According to DFT-PBEsol, the Ta5Sn (010) surface (space group Cmmm) (t_film = 13.7 Å) has a workfunction of 5.05 eV.